Calculated properties

crystal  system  functional  remark  result
splitting of surface-bound HCOOH into surface-bound COOH and one H adatom on Ru(0001) with C6H5C2H5 preadsorbed at an areal density of 1.3 nm⁻²  1.59 nm² cell, PhEt: ethylbenzene  r²SCAN+rVV10//rev-vdW-DF2  the same calculation in rev-vdW-DF2 missed its lab check on clean surfaces' barriers  transition-state energy relative to the adsorbed reactant 0.02 eV; activation barrier for the back reaction starting from separately adsorbed products 1.27 eV
the reaction Mo(C6H6)* → Mo* + C6H6* on Mo(110)  -  RPBE//rev-vdW-DF2  -  transition-state energy relative to the adsorbed reactant 0.30 eV